Relaxed structures from a DFT study of Ba on Ga's site in Ga3AlP4 (P-43m)

They can include metastable forms and reference structures, such as a clean host or a free molecule. Learned potentials proposed many of the starting structures, and made any amorphous part.

A periodic cell (Al12BaGa35P48, charge +2, atomic moments summing to 0.6 μB), relaxed in r2SCAN:
96
Lattice="5.4595 10.9189 5.4595 5.4595 5.4595 -10.9189 -5.4595 10.9189 -5.4595" pbc="T T T"
P 4.066 12.295 -12.289
P 1.386 15.013 -12.309
Ga 2.725 13.67 -10.912
Ga 2.762 19.08 -10.913
Al 0.085 16.24 -10.788
P 3.722 10.055 -10.06
P 1.259 12.374 -9.58
P 4.102 15.013 -9.552
P 6.824 17.734 -9.551
P 4.099 20.476 -9.554
P -1.402 14.964 -9.49
P 1.383 17.741 -9.536
Ga -2.728 10.919 -8.177
Ga 2.617 11.087 -8.218
Ga 5.47 13.656 -8.195
Ga 2.75 16.369 -8.172
Ga 0.007 19.094 -8.175
Ga 5.427 19.079 -8.22
Ga 2.719 21.827 -8.194
Ga 5.459 24.561 -8.184
Ba 4.637 8.274 -8.07
Ga -0.037 13.662 -8.121
P 6.743 20.5 -6.893
P 1.4 9.535 -6.848
P -1.354 12.261 -6.808
P 4.102 12.283 -6.837
P 1.374 15.016 -6.818
P 6.831 15.014 -6.822
P 4.106 17.74 -6.809
P 1.367 20.47 -6.826
P 4.074 23.209 -6.839
P 6.988 9.668 -6.728
P 3.663 6.304 -6.304
Ga 8.108 19.11 -5.602
Ga -2.73 8.195 -5.463
Al 0.024 10.916 -5.457
Al 5.469 10.932 -5.45
Ga 8.191 13.647 -5.465
Ga 2.734 13.653 -5.456
Al 0.019 16.383 -5.454
Al 5.48 16.377 -5.455
Ga 2.73 19.105 -5.459
Al 5.418 21.847 -5.469
Al -5.413 10.937 -5.439
Ga -2.706 13.616 -5.431
Ga 2.714 24.536 -5.438
Ga 2.604 8.176 -5.3
P 4.104 9.534 -4.1
P -1.354 9.553 -4.111
P -4.049 12.28 -4.095
P 1.375 12.283 -4.096
P 6.822 12.29 -4.089
P -1.342 15.017 -4.104
P 4.101 15.02 -4.094
P 9.567 15.014 -4.094
P 1.373 17.75 -4.094
P 6.857 17.765 -4.074
P 4.09 20.475 -4.094
P 1.263 6.78 -4.007
Ga -2.714 10.938 -2.756
Ga 0.005 2.726 -2.728
Ga 2.732 5.451 -2.698
Ga -0.04 8.236 -2.71
Ga 2.718 10.907 -2.734
Ga 5.394 13.602 -2.736
Ga 0.005 13.652 -2.729
Ga 8.087 16.229 -2.731
Ga -2.658 16.407 -2.729
Ga 2.726 16.383 -2.731
Ga 0.02 19.123 -2.731
Ga 5.441 19.11 -2.73
P 1.398 4.059 -1.36
P 4.101 6.82 -1.357
P 1.364 9.546 -1.362
P 4.074 12.247 -1.355
P -1.341 12.272 -1.368
P 1.371 15.011 -1.371
P 4.096 17.741 -1.364
P -1.319 17.775 -1.353
P 1.372 20.477 -1.365
P 6.736 14.931 -1.335
Al 0.136 5.566 -0.104
Ga 2.754 8.202 0
Al 0.011 10.914 0.002
Al 5.463 10.903 0.003
Ga 2.714 13.634 -0.007
Al 0.011 16.371 -0.003
Al 5.409 16.357 0.013
P 1.407 6.845 1.381
P 4.103 9.56 1.373
P 6.815 12.265 1.375
P 4.069 14.985 1.376
P 1.364 17.752 1.357
Ga 2.734 10.915 2.73
Ga 2.717 16.381 2.708
P 4.108 12.279 4.1

A periodic cell (Al12BaGa35P48, charge -1), relaxed in r2SCAN with forces of up to 0.13 eV/Å left:
96
Lattice="5.4595 10.9189 5.4595 5.4595 5.4595 -10.9189 -5.4595 10.9189 -5.4595" pbc="T T T"
Ga 2.704 10.922 -13.618
Ga -0.014 13.665 -13.63
P 1.346 15.062 -12.285
P 4.081 17.759 -12.284
P 4.034 12.311 -12.246
Ga 2.707 8.231 -10.935
Al -0.011 10.928 -10.901
Al 5.439 10.953 -10.937
Ga 2.687 13.672 -10.897
Al 5.447 16.396 -10.92
Ga 2.757 19.169 -10.898
Al 5.455 21.85 -10.905
Al -0.055 16.257 -10.786
P 3.972 9.715 -9.689
P 4.085 15.028 -9.554
P 1.344 17.756 -9.581
P 1.321 12.325 -9.544
P 6.804 17.745 -9.538
P 4.117 20.483 -9.514
P 6.814 23.214 -9.538
P -1.396 14.922 -9.429
Ga -0.002 8.184 -8.171
Ga -2.719 10.923 -8.174
Ga 2.704 10.962 -8.22
Ga 5.456 13.651 -8.191
Ga 2.718 16.388 -8.195
Ga 8.19 16.382 -8.181
Ga 5.451 19.112 -8.172
Ga 2.722 21.851 -8.18
Ga -0.009 13.607 -8.136
Ba 5.22 7.839 -7.835
P 1.377 9.556 -6.824
P -1.317 12.247 -6.813
P 4.091 12.29 -6.821
P 1.364 15.016 -6.83
P 6.819 15.018 -6.819
P 4.09 17.737 -6.816
P 9.545 17.74 -6.802
P 1.357 20.478 -6.821
P 6.78 20.474 -6.825
P 4.083 23.212 -6.804
P 7.025 9.806 -6.666
P 3.451 6.209 -6.191
Ga -2.672 13.651 -5.51
Ga 2.729 13.657 -5.463
Al 0.002 16.377 -5.476
Ga 2.73 19.109 -5.458
Ga 2.705 2.725 -5.428
Al -0.006 5.46 -5.409
Ga -2.729 8.188 -5.447
Al 0.011 10.891 -5.437
Al 5.498 10.982 -5.424
Ga 8.191 13.657 -5.446
Al 5.454 16.371 -5.442
Ga 2.602 8.18 -5.333
P -3.896 12.123 -4.323
P -1.328 9.513 -4.081
P 4.094 9.564 -4.112
P 1.359 12.291 -4.095
P -1.36 15.033 -4.107
P 4.085 15.006 -4.079
P 9.55 15.044 -4.082
P 1.368 17.729 -4.115
P 6.822 17.75 -4.09
P 4.093 20.471 -4.086
P 1.262 6.838 -3.963
P 6.807 12.337 -4.039
Ga -2.688 10.901 -2.775
Ga 0.033 19.108 -2.753
Ga -0.01 2.729 -2.704
Ga 2.705 5.455 -2.703
Ga 5.449 8.193 -2.734
Ga 2.698 10.9 -2.732
Ga 5.378 13.599 -2.681
Ga -0.01 13.661 -2.731
Ga 8.047 16.266 -2.701
Ga 2.728 16.38 -2.722
Ga -2.668 16.453 -2.734
Ga -0.074 8.182 -2.648
P 1.36 4.102 -1.351
P 4.088 6.835 -1.361
P 1.336 9.558 -1.355
P 1.357 15.021 -1.355
P -1.315 17.798 -1.362
P 1.383 20.438 -1.408
P 4.035 12.237 -1.338
P 6.701 14.925 -1.332
P 4.096 17.733 -1.343
Ga 2.719 8.2 -0.001
Al 5.45 10.911 0.015
Ga 2.709 13.645 0.022
Al 0.039 21.796 -0.048
P 1.363 6.836 1.356
P 4.09 9.551 1.369
P 6.808 12.274 1.386
P 4.069 15.014 1.393

A periodic cell (Al12BaGa35P48, charge -1), relaxed in r2SCAN:
96
Lattice="5.4595 10.9189 5.4595 5.4595 5.4595 -10.9189 -5.4595 10.9189 -5.4595" pbc="T T T"
Ga 2.716 10.922 -13.635
Ga -0.006 13.655 -13.642
P 1.365 15.021 -12.285
Ga 2.712 13.648 -10.912
Ga 2.784 19.114 -10.877
Al -0.008 16.286 -10.838
P 3.688 9.972 -9.997
P 4.09 15.012 -9.553
P 1.363 17.739 -9.562
P 6.807 17.734 -9.551
P 6.818 23.21 -9.553
P 1.276 12.363 -9.55
P -1.394 14.976 -9.48
P 4.12 20.476 -9.525
Ga -2.717 10.929 -8.186
Ga 2.637 11.012 -8.227
Ga 5.46 13.64 -8.193
Ga 2.727 16.376 -8.187
Ga -0.001 19.101 -8.195
Ga 5.441 19.104 -8.198
Ga 2.729 21.843 -8.186
Ga -0.046 13.66 -8.145
Ba 5.085 8.414 -8.01
P 6.762 20.463 -6.871
P 1.389 9.533 -6.834
P -1.34 12.265 -6.816
P 4.103 12.265 -6.827
P 1.368 15.011 -6.821
P 6.82 15.009 -6.824
P 4.095 17.733 -6.821
P 9.55 17.731 -6.818
P 1.362 20.472 -6.827
P 4.087 23.21 -6.815
P 7.127 9.846 -6.557
P 3.738 6.413 -6.454
Ga -2.733 8.193 -5.461
Al -5.427 10.904 -5.471
Al 0.017 10.903 -5.47
Ga -2.719 13.607 -5.459
Ga 2.734 13.641 -5.46
Ga 8.196 13.65 -5.454
Al 0.004 16.369 -5.461
Al 5.455 16.365 -5.452
Ga 2.733 19.104 -5.464
Ga 8.114 19.102 -5.534
Al 5.455 21.838 -5.46
Ga 2.717 2.732 -5.443
Al -0.022 5.464 -5.431
Ga 2.644 8.127 -5.368
Al 5.516 10.987 -5.389
P -4.019 12.197 -4.18
P 4.101 9.543 -4.12
P -1.359 9.567 -4.123
P 1.363 12.28 -4.1
P -1.365 15.014 -4.102
P 4.085 15.007 -4.085
P 9.552 15.022 -4.094
P 1.365 17.741 -4.108
P 6.821 17.733 -4.09
P 4.094 20.473 -4.097
P 1.272 6.834 -4.007
P 6.815 12.354 -4.024
Ga -2.724 10.914 -2.758
Ga -0.006 2.728 -2.714
Ga 2.708 5.465 -2.72
Ga -0.062 8.239 -2.721
Ga 2.718 10.897 -2.741
Ga -0.007 13.646 -2.731
Ga 5.401 13.635 -2.673
Ga 8.102 16.281 -2.713
Ga -2.646 16.444 -2.721
Ga 2.724 16.38 -2.73
Ga 0.043 19.135 -2.743
Ga 5.456 19.102 -2.73
P 4.096 6.822 -1.363
P -1.387 6.891 -1.4
P 1.356 9.553 -1.369
P -1.365 12.277 -1.366
P 1.361 15.012 -1.366
P 4.091 17.742 -1.362
P -1.298 17.807 -1.368
P 1.384 20.475 -1.389
P 1.367 4.087 -1.348
P 4.056 12.246 -1.35
P 6.737 14.965 -1.332
Al -0.003 5.535 -0.079
Ga 2.728 8.19 -0.004
Al -0.004 10.912 -0.004
Al 5.456 10.91 0.004
Ga 2.712 13.637 0.01
Al 0 16.381 0.001
P 1.373 6.821 1.362
P 4.094 9.552 1.363
P 6.813 12.279 1.371
P 4.075 15.005 1.378
Ga 2.728 10.914 2.73

A periodic cell (Al6BaGa17P24, charge -1), relaxed in r2SCAN with forces of up to 0.10 eV/Å left:
48
Lattice="-5.4595 -5.4595 5.4595 -5.4595 5.4595 5.4595 -5.4595 0 -10.9189" pbc="T T T"
P -7.23 0.929 -6.445
Ga -8.16 -2.743 -5.493
Al -5.48 -0.091 -5.395
Ga -8.286 2.718 -5.438
P -9.359 -4.344 -4.346
P -9.617 1.388 -4.064
P -6.826 -1.426 -4.023
Ga -2.752 -0.009 -2.761
Ga -5.476 -2.727 -2.652
Ga -8.133 0.08 -2.75
Ga -10.95 2.747 -2.733
Ba -11.073 -2.768 -2.6
P -6.859 -4.107 -1.364
P -4.105 -1.342 -1.355
P -12.278 1.375 -1.408
P -6.769 1.439 -1.4
P -9.565 4.107 -1.392
P -9.287 -1.054 -1.115
Ga -8.142 -2.689 0.032
Al -5.47 0.027 -0.018
Al -10.9 0.095 0.039
Ga -8.204 2.742 -0.035
P -9.55 -4.098 1.323
P -12.251 -1.403 1.291
P -1.372 -1.351 1.341
P -4.084 1.374 1.319
P -6.84 4.122 1.307
P -6.799 -1.334 1.397
P -9.573 1.454 1.408
Ga -5.467 2.75 2.622
Ga -10.895 -2.71 2.657
Ga -5.521 -2.733 2.748
Ga -13.604 -0.058 2.674
Ga -2.826 -0.083 2.708
Ga -8.191 0.049 2.704
P -9.595 -1.326 4.003
P -6.815 1.452 4.009
P -4.098 4.057 3.985
P -6.865 -4.117 4.077
P -4.164 -1.426 4.095
Ga -8.253 -2.691 5.36
Al -10.929 0.017 5.426
Al -5.471 0.087 5.366
Ga -8.191 2.744 5.441
Al -5.449 5.397 5.366
P -7.086 -1.067 6.503
P -9.629 1.435 6.797
Ga -8.255 0.08 8.13

A periodic cell (Al12BaGa35P48, charge -1), relaxed in r2SCAN:
96
Lattice="5.4595 10.9189 5.4595 5.4595 5.4595 -10.9189 -5.4595 10.9189 -5.4595" pbc="T T T"
Ga -0.004 13.661 -13.654
P 4.058 12.298 -12.268
P 1.353 15.06 -12.308
Ga 2.733 8.224 -10.929
Al 5.434 10.93 -10.931
Ga 2.709 13.668 -10.929
Ga 2.788 19.173 -10.885
Al -0.049 16.26 -10.806
P 4.019 9.658 -9.65
P 1.352 12.309 -9.581
P 4.089 15.027 -9.572
P 6.812 17.743 -9.561
P 1.349 17.763 -9.597
P -1.375 14.917 -9.454
P 4.145 20.487 -9.511
Ga -2.708 10.927 -8.197
Ga 2.724 10.944 -8.241
Ga 0.027 13.597 -8.169
Ga 5.457 13.653 -8.201
Ga 2.722 16.391 -8.214
Ga 5.476 19.106 -8.175
Ga 8.182 21.84 -8.187
Ga 2.728 21.855 -8.196
Ba 5.478 7.84 -7.835
P 1.375 9.56 -6.848
P -1.3 12.256 -6.844
P 4.091 12.291 -6.837
P 1.372 15.016 -6.848
P 6.824 15.018 -6.834
P 4.095 17.737 -6.837
P 1.364 20.477 -6.84
P 6.816 20.47 -6.837
P 4.095 23.213 -6.824
P 7.091 9.883 -6.594
P 3.558 6.306 -6.312
Al 0.013 10.891 -5.459
Ga -2.662 13.653 -5.539
Ga 2.733 13.656 -5.474
Ga 8.197 13.654 -5.464
Al 0.005 16.37 -5.492
Al 5.456 16.372 -5.462
Ga 2.738 19.109 -5.477
Al 5.465 21.84 -5.472
Al 0.006 5.468 -5.441
Ga 2.628 8.193 -5.382
Al 5.486 11.004 -5.419
P -3.848 12.054 -4.412
P -1.307 9.494 -4.098
P 4.098 9.567 -4.123
P 1.362 12.289 -4.112
P -1.36 15.028 -4.116
P 4.091 15.007 -4.095
P 9.561 15.038 -4.107
P 1.378 17.722 -4.142
P 6.821 17.748 -4.112
P 4.102 20.475 -4.112
P 1.297 6.836 -4.008
P 6.812 12.351 -4.043
Ga -2.67 10.88 -2.804
Ga -2.66 16.463 -2.75
Ga 0.05 19.105 -2.783
Ga 2.72 5.453 -2.729
Ga -0.034 8.164 -2.672
Ga 5.452 8.195 -2.747
Ga 2.707 10.903 -2.744
Ga 5.397 13.62 -2.685
Ga -0.003 13.657 -2.745
Ga 8.08 16.291 -2.738
Ga 2.733 16.378 -2.74
Ga 5.461 19.105 -2.735
P 1.358 4.099 -1.367
P 4.092 6.831 -1.376
P 1.346 9.559 -1.367
P 4.047 12.245 -1.355
P -1.384 12.301 -1.387
P 1.362 15.02 -1.373
P 6.735 14.951 -1.355
P 4.101 17.735 -1.368
P -1.298 17.807 -1.386
P 1.393 20.433 -1.441
Al 0.03 21.781 -0.092
Ga 2.724 8.198 -0.009
Al -0.013 10.936 -0.018
Al 5.455 10.91 -0.006
Ga 2.719 13.649 0.003
Ga 8.178 13.648 0.004
Al 0.003 16.392 -0.008
Ga 2.737 19.108 -0.011
P 1.362 6.836 1.345
P 4.097 9.551 1.354
P 6.818 12.274 1.359
P 4.087 15.016 1.364
P 1.365 17.754 1.359
Ga 2.734 10.921 2.72
Ga 5.459 13.646 2.729
P 4.092 12.283 4.089

A periodic cell (Al12BaGa35P48, atomic moments summing to 0.5 μB), relaxed in r2SCAN:
96
Lattice="5.4595 10.9189 5.4595 5.4595 5.4595 -10.9189 -5.4595 10.9189 -5.4595" pbc="T T T"
Ga 2.721 10.914 -13.633
Ga -0.008 13.649 -13.641
P 4.065 12.287 -12.26
P 1.363 15.027 -12.293
Ga 2.742 8.2 -10.914
Al 0.005 10.913 -10.903
Al 5.427 10.91 -10.916
Ga 2.712 13.647 -10.908
Al 5.457 16.381 -10.918
Al -0.024 16.226 -10.809
Ga 2.862 19.127 -10.824
P 4.052 9.597 -9.616
P 4.094 15.01 -9.56
P 1.345 17.754 -9.591
P 1.344 12.302 -9.544
P -1.397 14.93 -9.45
P 6.814 17.736 -9.543
P 4.173 20.493 -9.468
P 6.827 23.21 -9.543
Ga -2.711 10.924 -8.184
Ga 2.733 10.918 -8.246
Ga 5.466 13.646 -8.188
Ga 2.733 16.378 -8.206
Ga 2.738 21.85 -8.159
Ga 0.008 13.606 -8.138
Ga 5.499 19.098 -8.139
Ba 5.472 8.155 -7.438
P 1.373 9.547 -6.84
P -1.337 12.255 -6.809
P 4.095 12.278 -6.833
P 1.375 15.018 -6.834
P 6.823 15.013 -6.824
P 4.09 17.737 -6.827
P 9.55 17.734 -6.817
P 1.364 20.471 -6.826
P 6.826 20.471 -6.803
P 4.102 23.209 -6.798
P 3.596 6.307 -6.397
P 7.316 10.061 -6.41
Ga -2.725 8.188 -5.454
Al -5.432 10.912 -5.477
Al 0.008 10.889 -5.451
Ga -2.722 13.615 -5.474
Ga 2.73 13.646 -5.463
Ga 8.201 13.654 -5.464
Al 0.012 16.375 -5.469
Al 5.444 16.361 -5.46
Ga 2.734 19.103 -5.46
Al -0.027 5.457 -5.429
Ga 2.586 8.159 -5.366
Al 5.481 11.055 -5.362
P -4.042 12.227 -4.188
P -1.345 9.53 -4.085
P 4.103 9.537 -4.138
P 1.356 12.284 -4.104
P -1.354 15.008 -4.117
P 4.082 15.005 -4.085
P 9.559 15.015 -4.101
P 1.371 17.74 -4.106
P 6.804 17.74 -4.112
P 4.096 20.468 -4.093
P 1.278 6.809 -3.991
P 6.835 12.367 -4.001
Ga -2.728 10.918 -2.79
Ga 8.056 16.257 -2.787
Ga -2.606 16.495 -2.796
Ga 2.709 5.444 -2.691
Ga -0.054 8.19 -2.668
Ga 5.456 8.189 -2.73
Ga 2.71 10.902 -2.749
Ga 5.388 13.639 -2.667
Ga 0 13.653 -2.728
Ga 2.726 16.378 -2.728
Ga 5.454 19.094 -2.726
Ga 0.065 19.15 -2.743
P 4.096 6.825 -1.365
P 1.357 9.557 -1.366
P 4.053 12.24 -1.35
P -1.371 12.283 -1.373
P 1.365 15.012 -1.361
P 4.092 17.737 -1.357
P -1.278 17.818 -1.373
P 1.397 20.479 -1.375
P 1.353 4.083 -1.345
P 6.743 14.96 -1.325
Ga 2.731 8.197 -0.004
Al 5.452 10.905 0.005
Ga 2.714 13.635 0.013
Ga 8.17 13.628 0.023
Al 0.017 16.389 0.004
P 1.361 6.832 1.345
P 4.097 9.55 1.368
P 6.81 12.265 1.375
P 4.077 15 1.378
Ga 2.736 10.915 2.734
Ga 5.453 13.639 2.743

A periodic cell (Al6BaGa17P24, atomic moments summing to 0.5 μB), relaxed in r2SCAN:
48
Lattice="-5.4595 -5.4595 5.4595 -5.4595 5.4595 5.4595 -5.4595 0 -10.9189" pbc="T T T"
P -7.294 0.844 -6.303
Ga -8.08 -2.719 -5.527
Ga -8.263 2.752 -5.382
Al -5.42 -0.14 -5.308
P -9.097 -4.542 -4.543
P -12.249 4.102 -4.093
P -6.816 -1.455 -3.989
P -9.578 1.362 -4.045
Ba -11.005 -3.418 -2.742
Ga -8.174 0.004 -2.687
Ga -2.706 -0.047 -2.732
Ga -10.901 2.725 -2.731
Ga -5.401 2.673 -2.745
P -4.079 -1.385 -1.356
P -12.219 1.366 -1.414
P -6.778 1.372 -1.366
P -9.539 4.101 -1.375
P -9.481 -1.301 -1.303
Ga -8.165 -2.687 0.005
Al -10.864 0.011 -0.005
Al -5.444 -0.025 -0.004
Ga -8.168 2.714 -0.005
P -12.185 -1.448 1.336
P -4.047 1.332 1.33
P -6.796 4.078 1.342
P -9.501 -4.126 1.358
P -6.794 -1.374 1.392
P -9.538 1.377 1.381
Ga -5.443 2.673 2.648
Ga -5.494 -2.785 2.731
Ga -13.506 -0.11 2.729
Ga -2.851 -0.146 2.729
Ga -8.171 -0.001 2.722
Ga -10.893 2.659 2.795
P -4.055 4.004 3.98
P -6.828 -4.129 4.1
P -4.167 -1.459 4.125
P -9.551 -1.376 4.052
P -12.277 1.33 4.129
P -6.797 1.388 4.053
Al -5.424 5.332 5.314
Ga -8.177 -2.679 5.43
Al -5.47 0.036 5.443
Al -10.885 -0.022 5.458
Ga -8.165 2.718 5.453
P -6.895 -1.235 6.711
P -9.561 1.384 6.821
Ga -8.174 0.03 8.149

A periodic cell (Al6BaGa17P24, charge -1), relaxed in r2SCAN:
48
Lattice="-5.4595 -5.4595 5.4595 -5.4595 5.4595 5.4595 -5.4595 0 -10.9189" pbc="T T T"
P -9.564 -1.447 -6.763
P -6.969 1.115 -6.704
Ga -8.155 -2.843 -5.461
Ga -8.228 2.622 -5.479
Al -5.499 -0.1 -5.423
P -9.445 -4.321 -4.232
P -9.595 1.319 -4.075
P -4.102 1.306 -4.11
P -6.835 -1.452 -4.032
Ga -2.737 -0.038 -2.732
Ga -8.079 0.077 -2.731
Ga -10.917 2.701 -2.728
Ga -5.459 -2.711 -2.628
Ba -10.74 -2.316 -2.528
P -12.245 1.303 -1.404
P -6.724 1.441 -1.392
P -9.552 4.062 -1.368
P -4.093 -1.353 -1.308
P -8.972 -0.831 -0.791
Al -5.49 -0.012 0.023
Ga -8.188 2.703 -0.012
Ga -8.104 -2.784 0.092
Al -10.887 0.082 0.11
P -12.259 -1.445 1.29
P -6.833 4.093 1.327
P -4.098 1.32 1.362
P -6.773 -1.403 1.456
P -9.562 1.449 1.463
Ga -10.869 -2.704 2.667
Ga -13.617 -0.098 2.681
Ga -2.782 -0.105 2.742
Ga -8.176 0.005 2.73
Ga -5.455 2.736 2.653
Ga -5.467 -2.752 2.808
P -9.57 -1.361 4.04
P -6.812 1.427 4.025
P -4.089 4.027 4.039
P -6.838 -4.156 4.1
P -12.302 1.32 4.085
Ga -8.261 -2.781 5.389
Al -10.92 -0.013 5.443
Al -5.497 0.036 5.375
Al -5.451 5.366 5.418
Ga -8.188 2.702 5.471
P -7.111 -1.139 6.5
P -9.619 1.394 6.833
P -6.826 4.053 6.827
Ga -8.256 0.014 8.142

A periodic cell (Al6BaGa17P24, charge +2, net moment 1 μB), relaxed in HSE06 with forces of up to 0.13 eV/Å left:
48
Lattice="-5.4595 -5.4595 5.4595 -5.4595 5.4595 5.4595 -5.4595 0 -10.9189" pbc="T T T"
P -9.55 -1.439 -6.826
P -7.21 0.867 -6.396
Ga -8.217 -2.812 -5.415
Al -5.36 -0.155 -5.367
Ga -8.318 2.715 -5.343
P -9.586 -4.12 -4.07
P -6.812 -1.46 -4.063
P -4.073 1.337 -4.098
P -12.235 4.068 -4.133
P -9.623 1.313 -4.016
Ga -8.059 0.046 -2.778
Ga -2.699 -0.034 -2.75
Ga -10.957 2.727 -2.692
Ba -11.463 -2.392 -2.421
P -4.059 -1.363 -1.369
P -12.294 1.333 -1.369
P -6.752 1.392 -1.371
P -9.525 4.059 -1.397
P -9.185 -1.062 -1.03
Al -16.304 -0.01 -0.006
Al -5.418 -0.01 -0.021
Ga -8.158 2.722 -0.031
Ga -8.072 -2.829 0.06
Al -10.932 0.093 0.099
P -12.274 -1.404 1.325
P -4.062 1.358 1.35
P -6.805 4.094 1.318
P -6.79 -1.338 1.366
P -9.518 1.418 1.393
Ga -2.772 -0.129 2.638
Ga -10.896 -2.735 2.676
Ga -5.504 -2.727 2.725
Ga -13.665 -0.01 2.677
Ga -8.171 0.008 2.701
Ga -5.449 2.748 2.651
Ga -10.896 2.712 2.796
P -9.563 -1.358 4.021
P -6.808 1.415 4.017
P -4.065 4.049 4.044
P -6.786 -4.149 4.069
P -12.271 1.31 4.063
Ga -8.246 -2.822 5.315
Al -5.386 0.087 5.312
Al -10.907 -0.02 5.426
Ga -8.158 2.735 5.433
P -7.245 -0.928 6.318
P -9.617 1.435 6.767
Ga -8.323 0.134 8.181

A periodic cell (Al6BaGa17P24, charge +1), relaxed in HSE06:
48
Lattice="-5.4595 -5.4595 5.4595 -5.4595 5.4595 5.4595 -5.4595 0 -10.9189" pbc="T T T"
P -6.882 1.298 -6.83
Ga -8.143 -2.73 -5.601
Ga -8.217 2.661 -5.524
Al -5.591 -0.017 -5.449
P -9.24 -4.588 -4.582
P -4.151 1.331 -4.106
P -9.597 1.356 -4.114
P -6.903 -1.413 -4.041
Ga -10.919 2.743 -2.777
Ba -10.044 -2.718 -2.694
Ga -5.494 -2.699 -2.664
Ga -2.775 -0.013 -2.736
Ga -8.113 0.17 -2.738
P -12.274 1.34 -1.459
P -6.915 -4.081 -1.379
P -4.128 -1.347 -1.337
P -6.782 1.457 -1.336
P -9.628 4.097 -1.349
P -9.174 -0.846 -0.845
Al -5.477 0.019 0.016
Ga -8.231 2.763 0.01
Al -11.045 0.128 0.124
Ga -8.127 -2.739 0.166
P -12.275 -1.461 1.333
P -1.426 -1.385 1.375
P -6.795 -1.325 1.45
P -9.582 1.431 1.43
P -4.101 1.354 1.351
P -6.861 4.11 1.358
Ga -10.858 -2.707 2.735
Ga -13.611 -0.16 2.732
Ga -5.488 2.706 2.669
Ga -5.473 -2.762 2.769
Ga -8.213 0.033 2.77
Ga -2.78 -0.013 2.753
P -4.107 4.043 4.023
P -6.897 -4.089 4.079
P -4.164 -1.374 4.111
P -9.575 -1.33 4.106
P -6.845 1.412 4.081
Al -5.614 5.318 5.317
Ga -8.209 -2.694 5.478
Al -10.977 0.008 5.451
Al -5.563 0.004 5.456
Ga -8.235 2.718 5.465
P -6.866 -1.351 6.801
P -9.621 1.373 6.809
Ga -8.234 -0.027 8.108

A periodic cell (Al6BaGa17P24, charge +1), relaxed in HSE06 with forces of up to 0.12 eV/Å left:
48
Lattice="-5.4595 -5.4595 5.4595 -5.4595 5.4595 5.4595 -5.4595 0 -10.9189" pbc="T T T"
P -6.891 1.294 -6.822
Ga -8.132 -2.725 -5.606
Ga -8.22 2.664 -5.519
Al -5.587 -0.017 -5.449
P -4.149 1.332 -4.106
P -9.595 1.358 -4.113
P -6.9 -1.411 -4.038
Ga -10.92 2.745 -2.781
Ba -10.117 -2.714 -2.705
Ga -5.494 -2.697 -2.66
Ga -2.775 -0.014 -2.736
Ga -8.108 0.176 -2.741
P -12.271 1.342 -1.464
P -6.913 -4.083 -1.378
P -4.132 -1.343 -1.336
P -6.778 1.458 -1.332
P -9.626 4.094 -1.35
P -9.152 -0.832 -0.829
Al -5.477 0.018 0.022
Ga -8.232 2.761 0.013
Al -11.045 0.135 0.127
Ga -8.117 -2.743 0.173
P -14.675 0.847 0.854
P -12.268 -1.461 1.334
P -1.432 -1.387 1.37
P -9.586 1.434 1.433
P -4.104 1.355 1.352
P -6.862 4.109 1.358
P -6.79 -1.327 1.459
Ga -10.857 -2.708 2.736
Ga -13.605 -0.166 2.736
Ga -5.49 2.706 2.668
Ga -5.468 -2.762 2.773
Ga -8.213 0.035 2.77
Ga -2.781 -0.012 2.75
P -4.111 4.039 4.023
P -6.898 -4.09 4.078
P -4.156 -1.374 4.114
P -9.577 -1.327 4.103
P -6.843 1.411 4.08
Al -5.618 5.31 5.31
Ga -8.215 -2.697 5.474
Al -10.975 0.008 5.455
Al -5.558 0.005 5.454
Ga -8.239 2.715 5.459
P -6.875 -1.345 6.789
P -9.619 1.373 6.812
Ga -8.236 -0.028 8.111

A periodic cell (Al6BaGa17P24, net moment 1 μB), relaxed in HSE06:
48
Lattice="-5.4595 -5.4595 5.4595 -5.4595 5.4595 5.4595 -5.4595 0 -10.9189" pbc="T T T"
P -6.914 1.267 -6.794
Ga -8.127 -2.744 -5.575
Ga -8.229 2.676 -5.513
Al -5.574 -0.029 -5.441
P -9.196 -4.588 -4.573
P -4.133 1.325 -4.108
P -9.591 1.354 -4.113
P -6.889 -1.408 -4.033
Ga -10.913 2.736 -2.776
Ba -10.192 -2.691 -2.711
Ga -2.763 -0.017 -2.732
Ga -8.119 0.149 -2.728
Ga -5.49 -2.691 -2.649
P -12.259 1.351 -1.456
P -6.902 -4.086 -1.37
P -6.774 1.458 -1.352
P -9.614 4.099 -1.355
P -4.125 -1.34 -1.325
P -9.138 -0.842 -0.84
Al -5.493 0.012 0.015
Ga -8.238 2.745 0.006
Ga -8.131 -2.731 0.144
Al -11.011 0.116 0.109
P -12.263 -1.456 1.333
P -4.105 1.338 1.341
P -6.861 4.099 1.349
P -1.413 -1.38 1.37
P -9.605 1.445 1.443
P -6.794 -1.342 1.457
Ga -10.859 -2.711 2.718
Ga -13.603 -0.14 2.724
Ga -5.481 2.699 2.653
Ga -5.474 -2.749 2.784
Ga -8.22 0.036 2.751
Ga -2.785 -0.029 2.753
P -4.132 4.026 4.01
P -6.883 -4.1 4.091
P -4.15 -1.384 4.131
P -9.582 -1.329 4.091
P -6.848 1.415 4.065
Al -5.561 5.333 5.34
Al -5.557 0.017 5.443
Ga -8.227 -2.703 5.457
Al -10.974 0.009 5.454
Ga -8.228 2.719 5.468
P -6.925 -1.303 6.755
P -9.626 1.382 6.818
Ga -8.25 -0.01 8.136
